Computed values

1. SnAg2Cl6 [P4/mnc, tetragonal]: MACE-MPA-0 (machine-learned potential) volume 29.6 Å³ per atom
2. FeCo2Ni [P4/mmm]: DFT-LDA volume 10.1 Å³ per atom